Simulation summary

In1 O3 V1 (Ibca)
functional: r²SCAN+U
V/N: 11.8 Å3/atom

Fe1 Ge1 Ni4 Te2 (R3m)
functional: r2SCAN
V/N: 17.4 Å3/atom

Bi4 Pd3 Rh2 (Amm2)
functional: r²SCAN+rVV10
V/N: 20.5 Å3/atom

S5 Ta1 Y2 (P-3)
functional: r²SCAN+rVV10
V/N: 23.4 Å3/atom

Mg1 O5 Zr2 (Cmcm)
functional: r2SCAN
V/N: 13.5 Å3/atom

Cu1 Pt4 Sb3 (Ibam)
functional: r²SCAN+rVV10
V/N: 18.5 Å3/atom

BOF (Cc)
functional: r²SCAN+rVV10
V/N: 11.0 Å3/atom

Cs2HgS2 (C2/m)
functional: r²SCAN+rVV10
V/N: 36.7 Å3/atom